DFT results

monoclinic HfO2 in P21/c, Au on Hf's site, charge -1, atom: O with 1 Au at 1.96 Å and 2 Hf at 2.03 to 2.19 Å, 2.0 Å from the defect | r2SCAN ΔSCF (remark: such values missed their lab check) | O 1s core-level shift relative to the same site in the perfect crystal: 0.10 eV | O 1s core-level shift with respect to the site-averaged pristine bulk value: -0.14 eV | O 1s BE shift due to initial-state effects, relative to the same lattice site in the pristine bulk: 0.48 eV | final-state relaxation contribution to the O 1s BE shift from the perfect-lattice value at the same site: -0.38 eV
GaN capped with SiO2 on its polar surfaces, O atom (bonded to 2 Si at 1.61 to 1.63 Å with an angle of 143°; 4.8 Å from the defect's centre; 3.2 Å into the amorphous SiO2 from the interface at the Ga face (0001) of GaN) at an O vacancy (charge 0; 1.2 Å into the amorphous SiO2 from the interface at the Ga face (0001) of GaN) in a stack | r2SCAN ΔSCF on HSE06 geometries (remark: atoms' shifts narrowly missed their lab check; one small model of the interface) | O 1s CLS vs. mean BE inside defect-free a-SiO2: -0.18 eV